First-principles data

| Formula | Symmetry | Case | Functional | Remark | Result | observed |
|---|---|---|---|---|---|---|
| HfZr3N2 | Amm2 | - | rev-vdW-DF2 | - | density of states within about 0.2 eV of the Fermi level 0.490 states/eV per atom | - |
| Na3Ba3As2Bi | - | (10-10) film, about 7 Å thick (on the ordered crystal's own axes), with Sr for the outermost Ba | HISS | - | electron affinity 2.24 eV | - |
| monoclinic Ge₃SiC (010) | Cm | 5.5-Å-thick slab | GGA-PBEsol | - | ionization energy 4.59 eV | - |
| MnCo2Ga3 | P4/mmm | (110) surface, 5.9 Å film | r²SCAN | doubtful | calculated band gap 0.00 eV | - |
| vacancy-ordered double perovskite cesium tin(IV) bromide (111) | - | 12.5-Å-thick slab | r²SCAN | - | mean distance to the nearest neighbour 2.893 Å; distance between the film's outermost nuclei 9.385 Å; shortest distance between two atoms 2.621 Å | - |
| orthorhombic Ag₃Pd₅ | Imm2 | - | GGA-PBEsol | - | density of states within about 0.4 eV of the Fermi level 0.950 states/eV per atom; energy of mixing from Ag and Pd in the P63/mmc structure -30.45 meV/atom | - |
| monoclinic CsAuSe₂S (001) | C2/c | 14.1-Å-thick slab | MS0 | - | ionization energy 5.09 eV | - |
| trigonal MoVC₂ (101̄0) | P3̄m1 | 9.9-Å-thick slab | GGA-PBEsol | - | work function 4.65 eV | - |
| tetragonal Mg₂AuSn (110) | P4/mmm | 6.9-Å-thick slab | r²SCAN+rVV10 | - | calculated band gap 0.00 eV | - |
| tetragonal Al₅P₄Sb | I4̄ | - | GGA-PBEsol | - | elastic constant C13 59.76 GPa; elastic constant C33 116.7 GPa; elastic constant C44 53.95 GPa; Poisson's ratio (Hill average) 0.275; Vickers hardness (empirical estimate) 6.279 GPa; longitudinal speed of sound in a polycrystal 6.818 km/s | - |
| CoVO4 | C2/m | - | BEEF-vdW | doubtful: it includes the strain energy of another functional's geometry | formation energy -1.73 eV/atom | - |
| orthorhombic Mg₂Cd₃Se₂Te₃ | Imm2 | neutral point defect V_{Te} (next to 4 Mg), 30-atom supercell, referenced to the pure elements | r²SCAN | - | formation energy 3.97 eV | - |
| monoclinic K₃NaCu₂As₂ | Pm | point defect Mg_{Na}, substitution level 1/4 | r²SCAN+rVV10+SOC | doubtful: it includes the strain energy of another functional's geometry | substitution energy 1.00 eV | - |
| Rh2InSn | I4/mmm | (100) surface, 4.4 Å film | SCAN+rVV10 | - | density of states within about 0.2 eV of the Fermi level 0.872 states/eV per atom | - |
| L21 Co₂FeAl | - | point defect Pt_{Fe}, substitution level 1/8 | AM05 | - | density of states within about 0.4 eV of the Fermi level 0.574 states/eV per atom; spin polarisation near the Fermi level -26.37 %; net spin moment of the cell 37.75 μB; largest spin moment on one atom 2.702 μB | - |
| tetragonal vanadium mononitride (110) | I4₁md | 5.6-Å-thick slab | MVS | - | work function 3.03 eV | VN (Fm-3m): work function = 2.75 eV (thermionic emission) |
| tetragonal Sc₂InAl₂N₅ | I4mm | point defect Zr_{Sc} (site 2 of 2), substitution level 1/10 | r²SCAN | doubtful | net spin moment of the cell 0.330 μB; largest spin moment on one atom 0.060 μB | - |
| orthorhombic Cu₂SiSeTe₂ (010) | Cmc2₁ | 7.0-Å-thick slab | BEEF-vdW | doubtful: it includes the strain energy of another functional's geometry | surface energy 0.19 J/m2 | - |
| hexagonal HfZrAsP | P6̄m2 | - | r²SCAN | - | lattice constant a 3.737 Å; lattice constant c 12.63 Å | - |
| rhombohedral Hf₂TaAlC₃ | R3m | neutral point defect V_{Al}, supercell size: 28 atoms | GGA-PBEsol | - | density of states within about 0.4 eV of the Fermi level 0.342 states/eV per atom | - |
| TaCl4 | C2/m | neutral Cl vacancy (site 3 of 3), 40-atom cell | r²SCAN | - | calculated widest gap near the Fermi level 0.948 eV; calculated gap between filled and empty levels 0.273 eV | - |
| tetragonal distrontium stannate | P4₂/ncm | point defect Y_{Sr}, substitution level 1/8 | r²SCAN | - | lattice constant a 5.818 Å; lattice constant c 12.47 Å; mean distance from the doped site to its 7 nearest neighbours 2.494 Å; change in volume per atom 1.323 % | - |
| rhombohedral InAl₃As₃Sb (112̄0) | R3m | 4.2-Å-thick slab | GGA-PBEsol | - | ionization energy 5.39 eV | - |
| tetragonal CsKS (100) | P4/nmm | 10.1-Å-thick slab | LDA | - | calculated smallest direct gap 1.749 eV | - |